Simulation summary

Task: estimate the rev-vdW-DF2 result for RbAu$_3$Se$_2$ (No. 164).
Answer: E$_f$ -0.39 eV/atom

Task: estimate the hybrid DFT (HSE06) result for In$_3$TaO$_7$ (No. 2).
Answer: E$_f$ -1.97 eV/atom

Task: estimate the DFT (r2SCAN) result for samarium dititanate (Sm$_2$Ti$_2$O$_7$) (No. 227).
Answer: E$_f$ -3.61 eV/atom

Q: What does DFT (r2SCAN) give for BaMnS$_2$ (No. 62)?
A: The E$_f$ is -1.81 eV/atom.

Q: What does r²SCAN+rVV10 give for BiTeO4 (Cc)?
A: The E$_f$ is -1.30 eV/atom.

Task: estimate the r²SCAN+rVV10 result for Sr$_{14}$Nb$_6$O$_{29}$ (No. 1).
Answer: E$_f$ -3.20 eV/atom

Q: What does DFT (r2SCAN) give for Cu2GeTe2S (Imm2)?
A: The E$_f$ is -0.17 eV/atom.

Q: What does DFT (r2SCAN) give for Ag$_6$InF$_{12}$ (No. 148)?
A: The E$_f$ is -1.60 eV/atom.

Task: estimate the DFT (r2SCAN) result for NaAlGe (No. 129).
Answer: E$_f$ -0.27 eV/atom

Q: What does DFT (r2SCAN) give for sodium indium tungstate (NaInW$_2$O$_8$) (No. 13)?
A: The E$_f$ is -2.26 eV/atom.

Q: What does DFT (r2SCAN) give for CaPd$_2$Si (No. 62)?
A: The E$_f$ is -0.85 eV/atom.

Task: estimate the DFT (r2SCAN) result for Dy$_3$SnC (No. 221).
Answer: E$_f$ -0.78 eV/atom